- CrWSe4 [P-6m2]: rev-vdW-DF2 cell parameter a 3.254 angstrom, unit-cell edge length c 12.91 angstrom, ρ_calc 7.738 g/cm3, average nearest-neighbour interatomic distance 2.489 angstrom
- HfMo3N4 [P-3m1], -3% biaxial strain in the (0001) plane: r2SCAN meta-GGA cell parameter a 2.814 angstrom, unit-cell edge length c 11.64 angstrom, ρ_calc 10.86 g/cm3, average nearest-neighbour interatomic distance 2.167 angstrom, distance from molybdenum to the closest atom in its first coordination shell 2.155 angstrom, longest center-to-vertex distance in the Mo coordination polyhedron 2.176 angstrom
- Nb3TaCN3 [Pmm2], under uniaxial strain of +1% in the [001] direction: DFT (PBEsol) cell parameter a 2.851 angstrom, length of lattice vector b 2.948 angstrom, unit-cell edge length c 10.32 angstrom, ρ_calc 9.834 g/cm3, average nearest-neighbour interatomic distance 2.216 angstrom, distance from nitrogen to the closest atom in its first coordination shell 2.205 angstrom
- GaSc2Y3N6 [P3m1], biaxially strained by +1.6% in the (11-20) plane: DFT (PBEsol) cell parameter a 3.324 angstrom, unit-cell edge length c 16.13 angstrom, ρ_calc 5.566 g/cm3, average nearest-neighbour interatomic distance 2.294 angstrom, distance from nitrogen to the closest atom in its first coordination shell 2.171 angstrom, longest center-to-vertex distance in the N coordination polyhedron 2.487 angstrom